DFT results

GGA-PBEsol predicts that Mg4O5Zn(110) in C2/m (11.3 Å film) has a ⟨dNN⟩ of 2.000 angstrom, a film thickness (nucleus to nucleus) of 10.73 angstrom and a minimum nearest-neighbour distance of 1.857 angstrom.